DFT results

RbNa2Ge2Br7 (space group Imm2) by r2SCAN+rVV10 shifted to the HSE06 gap => α_dir(589 nm) 5.2 per μm
Cu2PtBr5 (space group P1) by r2SCAN+rVV10 shifted to the HSE06 gap => α_dir(589 nm) 22 per μm
Y3Re2O10 (space group C2/m) by r2SCAN shifted to the HSE06 gap => α_dir(589 nm) 14 per μm
FeP4O12 (space group P21) by r2SCAN+U shifted to the HSE06 gap => α_dir(589 nm) 5.6 per μm
KC3O4N3 (space group C2/m) by r2SCAN shifted to the HSE06 gap => α_dir(589 nm) 12 per μm
AgCo2F12 (space group P-1) by r2SCAN+U+rVV10 shifted to the HSE06 gap => α_dir(589 nm) 33 per μm
Tl3RuCl7 (space group Cm) by r2SCAN+rVV10 shifted to the HSE06 gap => α_dir(589 nm) 28 per μm